| Compound | Space group | Method | Result |
|---|---|---|---|
| ClNRa<sub>2</sub> | R-3m, rhombohedral | r2SCAN+rVV10 | electron density of states mass 1.3 m_e; effective density of conduction states at 300 K 3.7e+19 per cm³; distance to the next conduction band 1.55 eV; hole mass 1.7 m_e; hole density of states mass 4.5 m_e; effective density of valence states at 300 K 2.4e+20 per cm³ |
| NiPaRbSe<sub>3</sub> | Cmcm, orthorhombic | r2SCAN+rVV10 | electron density of states mass 23 m_e; effective density of conduction states at 300 K 2.7e+21 per cm³; distance to the next conduction band 0.00 eV; hole mass 3.0 m_e; hole density of states mass 6.4 m_e; effective density of valence states at 300 K 4e+20 per cm³ |
| O<sub>6</sub>TeY<sub>2</sub> | P321, trigonal | r²SCAN | electron density of states mass 0.83 m_e; effective density of conduction states at 300 K 1.9e+19 per cm³; distance to the next conduction band 0.11 eV; hole mass 7.4 m_e; hole density of states mass 7.7 m_e; effective density of valence states at 300 K 5.4e+20 per cm³ |
| MnInGaF6 | P312 | r2SCAN+U | electron density of states mass 0.33 m_e; effective density of conduction states at 300 K 4.7e+18 per cm³; distance to the next conduction band of its spin 2.14 eV; distance to the conduction bottom of the other spin 0.25 eV; hole mass 1.9 m_e; hole density of states mass 1.8 m_e |
| BaO<sub>3</sub>Pd | P6<sub>3</sub>cm, hexagonal | r²SCAN | electron density of states mass 6.4 m_e; effective density of conduction states at 300 K 4.1e+20 per cm³; distance to the next conduction band 0.00 eV; hole mass 4.0 m_e; hole density of states mass 8.6 m_e; effective density of valence states at 300 K 6.3e+20 per cm³ |
| BrF<sub>5</sub>Sn<sub>3</sub> | P2<sub>1</sub>/c, monoclinic | r²SCAN | electron density of states mass 2.5 m_e; effective density of conduction states at 300 K 1e+20 per cm³; distance to the next conduction band 0.00 eV; hole mass 2.2 m_e; hole density of states mass 5.5 m_e; effective density of valence states at 300 K 3.3e+20 per cm³ |
| Rb2PdP2 | Cmcm | r2SCAN+rVV10 | electron density of states mass 3.1 m_e; effective density of conduction states at 300 K 1.4e+20 per cm³; distance to the next conduction band 0.12 eV; hole mass 0.86 m_e; hole density of states mass 4.3 m_e; effective density of valence states at 300 K 2.2e+20 per cm³ |
| Cs<sub>3</sub>PmPr<sub>2</sub>S<sub>6</sub> | C2/m, monoclinic | r2SCAN+rVV10 | electron density of states mass 1.2 m_e; effective density of conduction states at 300 K 3.4e+19 per cm³; distance to the next conduction band 0.48 eV; hole mass 1.1 m_e; hole density of states mass 2.0 m_e; effective density of valence states at 300 K 7.1e+19 per cm³ |